HSE06 predicts that beta-BaCu4S3 has a calculated least direct gap of 1.16 eV. HSE06 gives ScCrTe6 [R-3] a calculated least direct gap of 0.96 eV. r²SCANh predicts that mercury(II) molybdate (HgMoO4) [C2/c, No. 15] has a calculated least direct gap of 3.66 eV, a density of 7.29 g/cm³ and an energy above competing phases of -72 meV/atom. HSE06 gives NaHF(BF4) [Cc, No. 9] a calculated least direct gap of 10.22 eV. PBE predicts that magnesium dichromate (MgCr2O7) [C2, No. 5] has a calculated least direct gap of 2.57 eV. PBE+U predicts that YCrO3 [Pnma] has a calculated least direct gap of 2.78 eV. HSE06 gives beryllium telluride (BeTe) [P-3m1, No. 164] a calculated least direct gap of 3.38 eV. Experiment gives BeTe (F-43m) a smallest direct gap of 4.2 eV. r2SCAN predicts that KCu3O4 [Cmmm, No. 65] has a calculated least direct gap of 0.44 eV. HSE06 gives platinum tetrabromide (PtBr4) [C2/c, No. 15] a calculated least direct gap of 1.90 eV. HSE06 predicts that thallium(I) perrhenate (TlReO4) [I4_1/amd, No. 141] has a calculated least direct gap of 4.31 eV. r²SCAN+rVV10 predicts that Cd2In2S5 [R3m] (no spin) has a calculated least direct gap of 1.20 eV. HSE06 predicts that NaAgBi2S4 [Cmc21] has a calculated least direct gap of 1.76 eV. r²SCANh gives chalcopyrite copper aluminium diselenide a calculated least direct gap of 2.24 eV, a density of 4.78 g/cm³ and an energy above competing phases of -63 meV/atom. When it is measured, the band gap is 2.72 eV (298 K, direct) and the density is 4.7 g/cm³ (chalcopyrite). HSE06 predicts that Lu2CoRhO6 [P2_1/c, No. 14] has a calculated least direct gap of 2.71 eV and a density of 9.65 g/cm³. HSE06 predicts that LaTiNbO6 [C2, No. 5] has a calculated least direct gap of 5.00 eV. r²SCAN+rVV10 predicts that Li9Mn2P4H [I4/m] has a calculated least direct gap of 1.83 eV.